Simulation summary

When N4O9 [Amm2, #38] (element: O) is calculated with r2SCAN, initial state alone, the mean initial-state estimate of the O 1s binding energy is 530.38 eV and the range of the initial-state estimates of O 1s over the sites is 5.23 eV.